DFT results

According to r2SCAN meta-GGA, Rb₂ReF₆ [P3̄m1] has an average rhenium spin moment with its induced spin polarisation included of 3 Bohr magnetons.
According to r²SCAN+U, CaAg₂PuCl₈ [P2/m] has an atomic volume of 27 Å³ per atom.